With r2SCAN+U, we obtain for CoB2S4O16 in P21/c, #14 a net magnetic moment μ of 0.00 Bohr magnetons per atom.
Calculations on Ba2ZrVS6 in Fm-3m with DFT-r2SCAN yield a net magnetic moment μ of 0.10 Bohr magnetons per atom.
With DFT-r2SCAN, we obtain for HgCuRbF6 in Imma, #74 a net magnetic moment μ of 0.00 Bohr magnetons per atom.
Calculations on PuTl2O4 in C2/m, #12 with DFT-r2SCAN yield a net magnetic moment μ of 0.00 Bohr magnetons per atom.
With r2SCAN+U, we obtain for Cu2NiPaO6 in C2/c a net magnetic moment μ of 0.00 Bohr magnetons per atom.
With r2SCAN+rVV10, we obtain for PuAgKS3 in P21/m, #11 a net magnetic moment μ of 0.00 Bohr magnetons per atom.
With r2SCAN+U, we obtain for CuCo2Fe3P6O24 in P1, #1 a net magnetic moment μ of 0.14 Bohr magnetons per atom.
Calculations on W2Mn3Fe in P63/mmc with DFT-r2SCAN yield a net magnetic moment μ of 0.00 Bohr magnetons per atom.
Calculations on VMnRuRh in F-43m with DFT-r2SCAN yield a net magnetic moment μ of 1.23 Bohr magnetons per atom.
With r2SCAN+U, we obtain for UIn2Br4Cl2 in C2/m, #12 a net magnetic moment μ of 0.22 Bohr magnetons per atom.
Calculations on Rb5Rh2O6 in C2/c with DFT-r2SCAN yield a net magnetic moment μ of 0.00 Bohr magnetons per atom.
With r2SCAN+U+rVV10, we obtain for FeTl3Na3Br8 in C2/m, #12 a net magnetic moment μ of 0.00 Bohr magnetons per atom.
Calculations on Cr3KCs4Cl12 in I4/mmm, #139 with r2SCAN+U+rVV10 yield a net magnetic moment μ of 0.55 Bohr magnetons per atom.
With DFT-r2SCAN, we obtain for Mn2PtN in Pmmn a net magnetic moment μ of 0.00 Bohr magnetons per atom.
With DFT-r2SCAN, we obtain for VTi2S4 in C2/m, #12 a net magnetic moment μ of 0.00 Bohr magnetons per atom.
Calculations on Sn2Cr3V3 in R32, #155 with DFT-r2SCAN yield a net magnetic moment μ of 0.06 Bohr magnetons per atom.
With r2SCAN+rVV10, we obtain for C9H10CeNO12 in P-1, #2 a net magnetic moment μ of 0.00 Bohr magnetons per atom.
Calculations on WTl2F7 in Cc, #9 with r2SCAN+U yield a net magnetic moment μ of 0.10 Bohr magnetons per atom.
With DFT-r2SCAN, we obtain for Ni2La6N in P21/c, #14 a net magnetic moment μ of 0.03 Bohr magnetons per atom.
With DFT-r2SCAN, we obtain for Co6Sc12Si in Im-3, #204 a net magnetic moment μ of 0.03 Bohr magnetons per atom.
With DFT-r2SCAN, we obtain for ReKCsF6 in P-31c, #163 a net magnetic moment μ of 0.33 Bohr magnetons per atom.
Calculations on VFe4Zn in F-43m with DFT-r2SCAN yield a net magnetic moment μ of 1.17 Bohr magnetons per atom.
With DFT-r2SCAN, we obtain for Co3YLa5 in C2/m, #12 a net magnetic moment μ of 0.00 Bohr magnetons per atom.
Calculations on CePS in Pnma with DFT-r2SCAN yield a net magnetic moment μ of 0.33 Bohr magnetons per atom.